Calculated properties

We ran r2SCAN on orthorhombic Al6Ca5O14 (space group Cmc2_1) and found that its electronic dielectric permittivity ε_el (r2SCAN meta-GGA) is 2.92.